[ωB97X-D3(BJ)] gas-phase formation of PtHF5 and SiH3SiH2F from PtF6 and Si2H6 via ligand exchange: reacting Pt-F bond length in reactant 1 = 1.82 angstrom, first-reactant Mayer bond order for the Pt–F bond that undergoes reaction = 0.93, Hirshfeld charge of Pt in the first reactant = 1.05 e, length of the reacting Si–H bond in the second reactant = 1.49 angstrom, Si–H Mayer bond order in the second reactant (reacting bond) = 0.95, reaction-site Si charge in the second reactant from Hirshfeld population analysis = 0.2 e
[ωB97X-D3(BJ)] gaseous W(OSiH2OSiH2F)F5: electric dipole moment = 2.33 D
[transition-state theory on r²SCAN-D4//PBE0-D3(BJ) with Lindemann falloff] gas-phase reaction SiI3OCH3 → SiHI3 + HCHO (remark: the same calculation in ωB97M-V missed its lab check on main-group rates): log10 k(T, p) in s⁻¹ for T = 300 °C, p = 100 Pa, bath gas N2 = -15.3
[PBEsol on r²SCAN+rVV10 geometries] tetragonal (P4mm) PbTiO3(001) sandwiched between short-circuited Pt(001) electrodes, 17 cation planes thick, ending in PbO, fcc Pt strained to fit the film, single domain, with Ba in place of all the outermost cations at its top interface, at the top electrode (remark: the same calculation in r2SCAN+rVV10 missed its lab check; carriers spilled into the film in r2SCAN+rVV10, so barriers and fields reflect a pinned band edge, not the interface; an interface reacted; includes any change in the interface's bonding): electron barrier change ΔΦ_n upon polarization switching (away from the electrode minus toward it) = 1.41 eV
[r2SCAN] tungsten carbide (WC) (P-6m2), freestanding [0001]-oriented nanowire, 0.61 nm in diameter,, 8 atoms per unit cell, composition W4C4 (remark: partly reconstructed from the ideal cut; magnetic here, unlike the bulk, perhaps spuriously): average bond length change upon relaxation from the ideal cut = 3.5 %, maximum internuclear distance across the wire = 4.1 angstrom
[PBEsol] Te-doped tetragonal Hf0.5Zr0.5O2 (P42/nmc) with 12.5% of the cation sites substituted, zero external stress, random alloy modelled by one Hf14Zr14Te4O64 SQS (remark: not checked against measurements; the tetragonal cell is distorted, and is tetragonal only on average): shortest axis of the pseudocubic unit cell = 5.111 angstrom, intermediate pseudocubic lattice parameter = 5.124 angstrom, largest pseudocubic lattice parameter = 5.214 angstrom
[r2SCAN] Au substituting for Si at the Σ19 (331)[1-10] symmetric tilt grain boundary in diamond-cubic Si, charge state q = 0, one solute per 0.97 nm² of boundary (remark: not checked against measurements): impurity segregation energy from substitutional solution in bulk silicon, energetically most favourable site (negative if bound) = -0.64 eV
[ωB97X-D3(BJ)] gas-phase HI activation by PtCl2(CO) through oxidative addition to yield PtHCl2I(CO): Hirshfeld charge of Pt in the first reactant = 0.41 e, length of the reacting I–H bond in the second reactant = 1.61 angstrom, I–H Mayer bond order in the second reactant (reacting bond) = 0.99, iodine partial charge in reactant 2 (Hirshfeld scheme) = -0.06 e
[transition-state theory on rev-vdW-DF2//r²SCAN+rVV10 (no better than guessing on published processes)] OH-terminated Cu2O(100) (5.6 bridging groups per nm², a model for native Cu oxide) relative to methyl-terminated amorphous SiO2 (2.8 Si-CH3 and 1.4 OH per nm², a model for SiOCH), initial uptake of tricarbonyl(trimethylenemethane)ruthenium after the inhibitor bis(dimethylamino)dimethylsilane (100 Pa; a layer with a one-molecule gap in each cell wherever it stays, which leaves SiOCH with none), 10 Pa precursor partial pressure (remark: this method missed its lab check on sticking probabilities; first steps on ideal surfaces, not a film's selectivity; one patch of a glass that a learned potential made; the limits are for a further step that takes 1 s or no time; the slab may have a lower form; this approach missed its lab check on selectivity; uptake on SiOCH may be too low; uptake on oxidised Cu is rough): log₁₀ of uptake rate on oxidized Cu over SiOCH (lower limit, 150 °C) = -5.0, log₁₀ of uptake rate on oxidized Cu over SiOCH (lower limit, 250 °C) = -5.0, log₁₀ of uptake rate on oxidized Cu over SiOCH (lower limit, 350 °C) = -4.3, log10(r_ox-Cu/r_SiOCH) upper bound (150 °C) = 1.2, log10(r_ox-Cu/r_SiOCH) upper bound (250 °C) = 3.1, log10(r_ox-Cu/r_SiOCH) upper bound (350 °C) = 4.7
[scalar-relativistic r²SCAN] pair of neutral Sn atoms in vacuum, most stable electronic state found: E(HOMO) at a distance of 2.4 Å = -4.73 eV
[r²SCAN-D4//ωB97X-D3(BJ)] gaseous Ru(allyl)I⁺, doublet, cation of: (allyl)iodoruthenium (remark: a ground state's spin is unsure): quartet-state electronic energy with respect to the doublet state = -0.13 eV
[ωB97M-V//ωB97X-D3(BJ)] gaseous SbH2(SH), name: dihydrido(sulfanyl)antimony (remark: not checked against measurements): vertical ionization energy = 9.56 eV, adiabatic IP = 8.95 eV, electron affinity E(optimized neutral) − E(optimized anion) = 0.48 eV, E(neutral) − E(anion) at the anion's equilibrium geometry = 1.29 eV
[r2SCAN] amorphous In-Ga oxide (In:Ga = 3:1), O atom (bonded to 4 In; 3.56 Å from the defect) at interstitial H (charge -1; as a hydroxyl; nearest metals In at 2.7 Å, In at 2.7 Å, In at 2.7 Å, In at 2.8 Å and In at 2.9 Å) (remark: not checked against measurements; a learned potential made the glass; it may ionize in a larger cell; metals trap two of the electrons, and in HSE06 such forms are almost never as stable as charge +1; without the cell's charged background, about 0.2 eV higher per unit of positive charge; with the core hole its sign may differ): initial-state O 1s core-level binding energy shift relative to the O average in the defect-free film = -0.09 eV, change in the atom's initial-state O 1s binding energy on introducing the defect = 0.13 eV
[r²SCAN ΔSCF] IGZO (InGaZnO4) (P2/m), (Al_Ga–v_O) defect complex, Ga and Zn ordered in rows, charge 0, on the O site with 2 Ga at 1.88 to 2.15 Å and 2 Zn at 1.97 Å, atom: Ga with 4 O at 1.95 to 2.23 Å, 1.6 Å from the defect (remark: such values missed their lab check, which had only other elements): binding-energy shift of the Ga 2p photoemission peak from its position in the defect-free material = -0.38 eV, initial-state component of the gallium 2p XPS chemical shift, referenced to the defect-free host = 0.18 eV, ΔE_B(Ga 2p) due to final-state effects (vs. the pristine host) = -0.56 eV
[HSE06 on r²SCAN geometries] amorphous In-Ga-Zn oxide (In:Ga:Zn = 1:1:2), O atom (bonded to 2 In and 2 Zn; 3.85 Å from the defect) at interstitial H (charge -1; as a hydroxyl; nearest metals Ga at 2.3 Å, Zn at 2.4 Å, Zn at 2.5 Å, Ga at 2.6 Å and In at 2.8 Å) (remark: such values missed their lab check; a learned potential made the glass; metals trap two of the electrons, and in HSE06 such forms are almost never as stable as charge +1; includes a lasting rearrangement of the glass): ¹⁷O NMR quadrupolar coupling parameter C_Q = -2.28 MHz
[PBEsol] uncovered (0001) face of ruthenium, band of the umbrella of CH3 bonded to C (one mode per cell) at the reacting site after the step EtSH → SEt* + H* (EtSH dissociates at a bond to H), slab model with a cell area of 1.0 nm² (remark: not checked against measurements; the product may have lower forms): infrared intensity per cell for polarization perpendicular to the surface = 0.0 km/mol
[scalar-relativistic r²SCAN] an isolated pair of neutral Rb and In atoms, lowest electronic state found, head-on collision, by centre-of-mass energy (remark: not checked against measurements): apsis of the collision at 1000 eV = 0.682 angstrom, apsis of the collision at 3000 eV = 0.4797 angstrom
[PBEsol ΔSCF on r²SCAN+rVV10 geometries] clean RuAl(110), surface Ru atom (bonded to 6 Al and 4 Ru, and to I of the adsorbate; 0.1 Å above the adsorbate-free surface's top heavy atom; one of 4 alike) beside intact adsorbed SiI4, adsorbate coverage of 1.00 per nm² (remark: its lab check passed, but had no case like this; at best metastable, as a reacted form is lower): ruthenium 3d5/2 core-electron binding energy shift (ΔCEBE) from the same level in the substrate = -0.01 eV
[r²SCAN+rVV10] (2,4-dimethylpentadienyl)(ethylcyclopentadienyl)ruthenium adsorbed on diamond(100)-(2×1), with one H on each dimer atom, non-dissociative adsorption, θ = 0.99 nm⁻²: shortest adsorbate-surface H···H contact (non-bonded) = 2.03 angstrom, maximum change in Ru–C bond length upon adsorption = 0.071 angstrom, maximum change in C–C bond length upon adsorption = -0.012 angstrom
[r²SCAN+rVV10] a single Ru adatom on bare ZrN(100) (remark: this method missed its lab check on metal adatoms; the program warned about an electronic state): adatom binding energy relative to the free atom (negative = bound) = -4.492 eV
[rev-vdW-DF2] decomposition of Si2H6* into SiH3SiH2* and H* over the Mo/Si-terminated (110) facet of MoSi2 in its tetragonal phase (remark: this method missed its lab check; an adsorbate has partly split; it probably has a faster way to split): forward activation barrier from the adsorbed reactant = 0.83 eV
[PBEsol] yttrium- and titanium-doped Pca2_1 ZrO2 with the two dopants on 12.5% and 6.25% of the cation sites respectively and 3.12% of the O sites vacant for charge compensation, unstressed, one Zr26Y4Ti2O62 special quasi-random structure, single-domain, long axis labelled 1, positive 3 along the polarization relative to the fluorite parent phase (remark: not checked against measurements; the polar phase is strongly distorted): 33 component of the piezoelectric strain tensor d = -1.0 pm/V, 31 component of the piezoelectric strain tensor d = 0.0 pm/V, 32 component of the piezoelectric strain tensor d = -1.2 pm/V, 15 component of the piezoelectric strain tensor d = 0.5 pm/V, 24 component of the piezoelectric strain tensor d = 13.1 pm/V, effective piezoelectric coefficient d33,f of a clamped film along c = -1.47 pm/V
[transition-state theory on ωB97M-V//r²SCAN+rVV10] amorphous SiO2 with 4.1 OH per 100 Å² of surface, reaction O-[C3H9Si]* + MoO2Cl2 → O-MoO2Cl* + [C3H9Si]Cl at a full inhibitor layer of (diethylamino)trimethylsilane (bound by SiMe3(NEt2) + H* → SiC3H9* + C4H11N; 2.8 per nm²), less one molecule per cell,, in-plane cell area 1.45 nm², pressure of the gas 10 Pa (remark: not checked against measurements; one patch of a glass that a learned potential made; the slab has a lower form; with estimated vibrations): base-10 logarithm of the unimolecular rate constant from the adsorbed state in s⁻¹ at 400 °C = 2.1
[B3LYP-D4/C-PCM] first intermediate in the aqueous cleavage of the Si-Si bond of SiF-Si across the dimer of a nine-atom cage cut from Si(100) and capped with H (a cluster model of silicon) by OH⁻, 3 further explicit waters, etchant at 1 mol/L, associative path; at this point: adduct: Si–Si distance to the leaving group = 2.391 angstrom, internuclear separation R(Si–O) of the new bond = 1.716 angstrom, bond angle between the newly attached and departing groups = 125 °
[HISS] V_O–F complex near the a-SiO2/a-InGaZnO4 interface, model 2, 1.2 Å into the a-InGaZnO4 from interface 1 (remark: one site in one model; shallow levels aren't counted): most stable charge state over the full E_F range of the a-InGaZnO4 bandgap = 1 e
[LC-ωPBE-D3(BJ)/SMD//B3LYP-D4] aqueous reaction with reactants H2O2 and SiH(OH)2(GeH3) and products H2O and SiH(OH)2(OGeH3), non-ionized species at 1 mol·L⁻¹ in pure water, solvent not modeled explicitly (remark: checked against only a few measurements): free energy of reaction ΔG_r (T = 25 °C) = -467.4 kJ/mol
[B2GP-PLYP-D3(BJ)//ωB97X-D3(BJ)] the gas-phase dissociative ionization e⁻ + TiHF → TiH⁺ + F + 2 e⁻ (remark: not checked against measurements): thermodynamic threshold (T = 0 K) = 12.88 eV
[harmonic transition-state theory on rev-vdW-DF2] reaction Ir(EtCp)(CO)2* + O* → Ir(EtCp)(CO)* + CO2* on Ir(111) (remark: this method missed its lab check on barriers; only an estimate, as no saddle converged): log10 of the forward rate constant in s⁻¹ at 200 °C, per site at unit coverages = 6.6, log10 of the forward rate constant in s⁻¹ at 300 °C, per site at unit coverages = 7.9, log10 of the forward rate constant in s⁻¹ at 400 °C, per site at unit coverages = 8.9, log10 of the reverse rate constant in s⁻¹ at 300 °C, per site at unit coverages = 7.6
[HSE06+rVV10 on r²SCAN+rVV10 geometries] one Ir atom on free-standing pristine monolayer h-BN, at 4% biaxial tension (remark: the same calculation in r2SCAN+rVV10 missed its lab check): depth of the deepest binding site below the free-atom energy (positive if bound) = 1.29 eV, energy at the penetration transition state, referenced to the free atom = 2.42 eV
[scalar-relativistic MP2] an isolated pair of neutral Fe and Cd atoms, lowest electronic state found, relative to the separate atoms (remark: not checked against measurements): pair interaction energy at an interatomic distance of 1.6 Å = 12.04 eV, pair interaction energy at an interatomic distance of 1.8 Å = 4.860 eV, pair interaction energy at an interatomic distance of 2 Å = 1.753 eV, pair interaction energy at an interatomic distance of 2.2 Å = 0.503 eV, pair interaction energy at an interatomic distance of 2.4 Å = 0.100 eV
[ωB97M-V//r²SCAN+rVV10] O3 adsorbed on amorphous Al2O3 with 7.2 OH per nm², coverage 0.90 per nm², intact (remark: not checked against measurements; one small patch, and a learned potential made the glass; the surface is metastable, as it has a lower form): E_ads (negative for stable adsorption) = -0.44 eV
[transition-state theory on optB88-vdW//r²SCAN+rVV10] clean (110) facet of W, tetrakis(dimethylamido)hafnium adsorbed on a full inhibitor layer of butanal (bound by butanal → C4H7O* + ½ H2; 4.0 per nm²), in-plane cell area 1.48 nm², pressure of the gas 10 Pa (remark: not checked against measurements; with estimated vibrations): lg θ_eq for molecular adsorption at 250 °C, with no reactions considered = -7.4